N dangling bond (backed by two Si) with Se in place of the N near the interface of SiO2 on Si3N4, 6.0 Å into the a-Si₃N₄ from interface 2
functional: HSE06
remark: one site in one model
net spin moment (charge state +1): 1 μB
length of the Se atom's shortest bond, to Si (charge state +1): 2.266 Å
intrinsic atomic orbital (IAO) charge of the Se atom (charge state +1): 0.00 e
largest Hirshfeld spin of one atom, on Se (charge state +1): 0.42 μB